Computed values

r2SCAN shifted to the HSE06 gap + spin-orbit coupling run on LuBi3O6 in R-3 finished: refractive index at long wavelengths = 2.32, electronic permittivity = 5.39, refractive index at 589 nm = 2.45, birefringence at long wavelengths = 0.084, birefringence at 589 nm = 0.134, Abbe number = 12
r2SCAN+U run on VNdO₃ in P1̄, #2 (remark: 4f levels left out; 4f moments left out) finished: gap slope with pressure = -7.0 meV/GPa, computed gap slope with log volume = 1.29 eV, computed least direct gap slope with log volume = 1.26 eV, log moment slope with log volume = 0.30, hydrostatic bulk modulus = 185 GPa
DFT-r2SCAN run on Ni₂MgSc₆ in Immm, #71 finished: absorption of a small sphere in water (400 to 700 nm) = 20 μm²/μm³, absorption of a small sphere in water (700 to 1350 nm) = 5.6 μm²/μm³
DFT-r2SCAN run on Rh₃CaSi₂ in Imma, #74 finished: mean Bader charge (Ca) = 1.43 e, mean Bader charge (Rh) = -0.90 e, mean Bader charge (Si) = 0.64 e
DFT-r2SCAN run on ScAuZn3 in Imm2 finished: absorption of a small sphere in water (400 to 700 nm) = 14 μm²/μm³, absorption of a small sphere in water (700 to 1350 nm) = 5.5 μm²/μm³
GW (G0W0@r2SCAN) run on Al₇GaN₈ in Cm, #8 finished: quasiparticle weight at valence top = 0.80, quasiparticle weight at conduction bottom = 0.83, computed band gap with spin-orbit coupling = 5.91 eV
DFT-r2SCAN run on Pd₉VMg₂ in P4/mmm, #123 finished: states at the Fermi level per eV per atom of its element (V 3d) = 1.25, states at the Fermi level per eV per atom of its element (Pd 4d) = 0.83
DFT-r2SCAN run on In₂CuCa₈ in C2/m, #12 finished: elastic constant (C11) = 38.7 GPa, elastic constant (C12) = 18.1 GPa, elastic constant (C13) = 16.4 GPa, elastic constant (C22) = 53.4 GPa, elastic constant (C23) = 19.3 GPa, elastic constant (C33) = 41.4 GPa
DFT-r2SCAN run on CaLi₂ in Fd3̄m, #227 finished: elastic constant (C11) = 19.7 GPa, elastic constant (C12) = 13.7 GPa, elastic constant (C44) = 4.5 GPa
DFT-r2SCAN run on Ga₃InAg₄Ba₂ in P4̄m2, #115 finished: bulk modulus = 54 GPa
DFT-r2SCAN run on Sn₃PdLa₂ in Pmm2, #25 finished: colour CIELAB (L*) = 76, colour CIELAB (a*) = 3, colour CIELAB (b*) = 0.00, colour CIELAB (C*) = 3
DFT-r2SCAN run on La3Au9In2 in Immm finished: mean Bader basin volume (La) = 21.9 Å³, mean Bader basin volume (Au) = 23.4 Å³, mean Bader basin volume (In) = 19.1 Å³
r2SCAN shifted to the HSE06 gap run on Cd2(SO4)(OH)2 in P21/c finished: onset of direct absorption at 1 per μm = 5.37 eV, computed onset above band gap = 0.67 eV, onset of direct absorption at 10 per μm = 6.53 eV, direct absorption at 589 nm = 0.00 per μm, efficiency of an ideal solar cell 0.5 μm thick by direct absorption = 0.0 %
DFT-r2SCAN run on Zr₄GeSi₃ in Pm, #6 finished: bulk modulus = 145 GPa
DFT-r2SCAN run on Y₆CO₃N₂ in C2/m, #12 finished: nearest neighbours (Y–N) = 2.41 Å, nearest neighbours (Y–C) = 2.42 Å, nearest neighbours (Y–O) = 2.46 Å
r2SCAN+rVV10 run on C₉H₁₂LiNO₃ in P1̄, #2 finished: bulk modulus = 13 GPa
DFT-r2SCAN run on Ga₂Ru₂CaC in P4/mmm, #123 finished: reflectance (450 nm) = 43 %, reflectance (550 nm) = 48 %, reflectance (633 nm) = 53 %, reflectance (650 nm) = 54 %
DFT-r2SCAN run on Cs3Pb4F12 in Im-3m finished: unscreened plasma energy of free electrons = 1.99 eV, lowest plasmon = 1.20 eV, interband onset = 5.03 eV, width of clear window above plasmon = 3.83 eV, sunlight absorbed by an opaque piece = 81 %, daylight through a 10 nm film = 99 %
DFT-r2SCAN run on Ag2SiO3 in P212121 finished: bulk over shear modulus = 5.08, longitudinal sound speed = 4.55 km/s, transverse sound speed = 1.80 km/s, mean sound speed = 2.03 km/s, Debye temperature = 255 K, minimum lattice thermal conductivity = 0.80 W/(m K)
DFT-r2SCAN run on Ni5Si3 in Cmmm finished: absorption of a small sphere in water (400 to 700 nm) = 18 μm²/μm³, absorption of a small sphere in water (700 to 1350 nm) = 7.8 μm²/μm³
DFT-r2SCAN run on SnSc₅Se₄ in I4/m, #87 finished: electrons per atom (filled shells, Se 4p) = 4.8, band centre from the Fermi level (filled shells, Se 4p) = -5.10 eV
r2SCAN+U run on CrFe₂O₄ in P4₁, #76 finished: electron density of states mass = 12 m_e, effective density of conduction states at 300 K = 1.1e+21 per cm³, distance to the next conduction band of its spin = 0.00 eV, distance to the conduction bottom of the other spin = 1.05 eV, hole mass = 32 m_e, hole density of states mass = 19 m_e
DFT-r2SCAN run on Cu₂TbGdO₂Te₂ in P4mm, #99 finished: hole mass (in the ab plane) = 0.38 m_e, hole mass (along c) = 2.3 m_e
DFT-r2SCAN run on In₄IrBa in Pmma, #51 finished: nearest neighbours (Ir–In) = 2.61 Å, nearest neighbours (Ba–Ir) = 3.40 Å